Simulation summary

Within r2SCAN+rVV10, the band of the bend of OH bonded to Ta (mixed with the motion of the slab's own bonds; the 2nd highest in wavenumber of 3 such; 3 modes per cell) at the reacting site before the step Ta-O-H* + HfCl4 → Ta-O-HfCl3* + HCl (earlier: TaCl5 binds at O-H and loses Cl as HCl, then H2O replaces the grafted group's Cl with OH, releasing HCl (four times)) on α-cristobalite SiO2(101) slab bearing 4.9 single silanols (≡Si-OH) per square nanometer of surface (1.6 nm² supercell) (remark: less sure, as it couples to atoms that were held) is found to have a contribution of the assigned motion to the band of 45 %.